DFT (r2SCAN) predicts that the (110) Sc4RhIn3 surface [P4/mmm] has a WF of 3.84 eV.
DFT (r2SCAN) predicts that the (112) Ag8In3 surface [C2/m] has an E_surf of 0.77 J/m².
DFT (r2SCAN) gives Pt5Ga3 [Cmmm] a magnetic moment of 0.00 μ_B/atom.
r2SCAN, against HSE06's band edges gives the iron interstitial in orthorhombic ruthenium sesquisilicide a donor level below the CBM of 0.25 eV and a deepest defect transition level, from the nearer of the VBM and CBM of 0.51 eV.
r2SCAN+rVV10 gives Cs3CdTe3 [C2/m] an E_f of -1.05 eV atom⁻¹.
DFT (r2SCAN) gives Ta2Ru [I4/mmm] (face: (0 0 1)) a γ_(001) for the most stable termination of 2.41 J/m².
r2SCAN+rVV10 gives the (10-11) La3AgSiS7 surface [P6_3] an E_surf of 0.89 J/m².
DFT (r2SCAN) gives Tb2Ni2Al [Cmmm] (elements: metals) a formation energy E_f of the most favorable swap defect between two different elements of 1.37 eV.